Calculated properties

In2O3 (space group C2/m)
functional: SevenNet-0 (machine-learned potential)
total-energy difference E − E_Ia3̄: 97.65 meV atom⁻¹